triclinic Ba1 Ga2 O6 Zr1 (P-1), (001) face / the study of adsorption in HSE06 (starting from r2SCAN's structures) / F adsorption energy (HSE06) 2.35 eV
lime (CaO), (100) face / the study of adsorption in HSE06 (starting from r2SCAN's structures) / F adsorption energy (HSE06) 1.17 eV
tetragonal Ca4 O5 Sr1 (I4/m), (001) face / the study of adsorption in HSE06 (starting from r2SCAN's structures) / F adsorption energy (HSE06) 0.99 eV
monoclinic Be4 O5 Sr1 (C2), (100) face / the study of adsorption in HSE06 (starting from r2SCAN's structures) / F adsorption energy (HSE06) -2.32 eV